Calculated properties

tetragonal Pd3Au (I4/mmm, #139) by r²SCAN → Curie point temperature 144 K, mean-field critical temperature 180 K, Weiss temperature θW 180 K, magnon bandwidth W 392 meV
trigonal K3BiTa2O9 (P-3m1, #164) by r²SCAN → calculated band gap 1.94 eV
beta-CdC2O4 by HSE → calculated band gap 5.13 eV
monoclinic Ti5TaC3 (C2/m, #12) by r²SCAN → perceptual lightness L* 72, a* value -1, CIELAB b* -1, chroma C* 1